SrRhGe2 [Cmcm]
functional: r2SCAN meta-GGA
shear modulus of elasticity: 30 GPa
modulus of elasticity: 80 GPa

LaTi₆O₁₂ (lanthanum titanium oxide) [C2/m]
functional: r2SCAN meta-GGA
shear modulus of elasticity: 49 GPa
modulus of elasticity: 130 GPa

Na2Mg3F8 [R-3m]
functional: r2SCAN meta-GGA
shear modulus of elasticity: 27 GPa
modulus of elasticity: 70 GPa

GdFe₄B (gadolinium iron boride) [P6/mmm]
functional: r2SCAN meta-GGA
shear modulus of elasticity: 85 GPa
modulus of elasticity: 213 GPa

Sc2OSe2 [Pnma]
functional: r2SCAN meta-GGA
shear modulus of elasticity: 35 GPa
modulus of elasticity: 93 GPa

V₂CAs MAX phase
functional: r2SCAN meta-GGA
shear modulus of elasticity: 130 GPa
modulus of elasticity: 324 GPa

SrCa₂Sb₂ (strontium calcium antimonide) [P3̄m1]
functional: r²SCAN+rVV10
shear modulus of elasticity: 19 GPa
modulus of elasticity: 48 GPa

Ba₃Si₆O₉N₄ [P3]
functional: r2SCAN meta-GGA
shear modulus of elasticity: 57 GPa
modulus of elasticity: 143 GPa